Calculated properties

Task: estimate the PBEsol result for ZrAl2O5 (No. 63) (+0.5% biaxial strain parallel to (001)).
Answer: lowest optical phonon at the zone centre (negative if imaginary) 81.69 cm⁻¹, mean electronic relative permittivity 3.708 and long-wavelength refractive index (mean over directions) 1.926

Q: What does GW (G0W0@r2SCAN) give for Ti3GeO8 (No. 115)?
A: The theoretical band gap is 6.20 eV.

Q: What does PBEsol+D3 give for AlAsSiS (No. 156)?
A: The mean electron mass is 0.51 electron masses.

Q: What does rVV10 give for ZrTiSe4 (P2/m) (-3% uniaxial strain along [010])?
A: The density of states within about 0.2 eV of the Fermi level is 0.215 states/eV per atom, the energy relative to the unstrained cell is 6.666 meV/atom and the uniaxial stress, positive in tension is -2.965 GPa.